Computed values

bare Co(0001), surface Co atom (bonded to 9 Co, and to 2 C of the adsorbate; 0.1 Å above the adsorbate-free surface's top heavy atom; one of 2 alike) beside intact adsorbed PhSH, coverage 1.19 per nm²
functional: r2SCAN on r2SCAN+rVV10 geometries
remark: at best metastable, as a reacted form is lower
initial-state Bader charge of Co (no core hole): 0.12 e
Q$_{Bader}$ of Co (final state, incl. core-hole charge): 0.01 e
ground-state μ$_{spin}$(Co): 1.62 μ_B
local spin moment of Co in the presence of the core hole: 0.33 μ_B